DFT results

Formula  Symmetry  System  expt.  Functional  Remark  E_surf [J m-2]
FeMn₄Ti₅  P4/mmm  (101) slab, 8.6 Å film  -  PET-OMat-S (machine-learned potential)  -  2.29
BiPbFr  Imm2  (010) slab, 10.8 Å film  -  PBEsol  -  0.20
IrB  Cmcm  (100) slab, 10.1 Å film  -  LDA  doubtful: it includes the strain energy of another functional's geometry  2.79
Pt₃S₂Se₂Te₂  C2/m  (010) slab, 7.7 Å film  -  PET-MAD-S 1.6 (machine-learned potential)  -  0.95
TiPdGe  P-6m2  (11-20) surface, 10.6 Å film  -  r²SCAN+rVV10  doubtful: it includes the strain energy of another functional's geometry  2.01
ZrCdF₆  Fm3̄m  (001) slab, 4.2 Å film  -  r2SCAN  -  0.37
Mo₈Ti  I4/mmm  (110) slab, 13.3 Å film  -  PET-OMat-S (machine-learned potential)  -  2.80
Al₂O₃  C2/c  (010) slab, 11.5 Å film  Al2O3 (phase not stated): mean surface energy = 0.905 J/m² (face)  optPBE-vdW  doubtful: it includes the strain energy of another functional's geometry  1.80
Cu2SiS3  Imm2  (100) surface, 10.9 Å film  -  HISS  doubtful: it includes the strain energy of another functional's geometry  0.33
Ca4ZnAl  P4/mmm  (110) surface, 5.2 Å film  -  PBEsol  -  0.64
Ag₂YbSi₂  I4/mmm  (100) slab, 4.1 Å film  -  PBEsol  -  1.32
Pb₆S₅Te  C2/m  (010) slab, 12.8 Å film  -  r²SCAN+SOC  doubtful: it includes the strain energy of another functional's geometry  0.26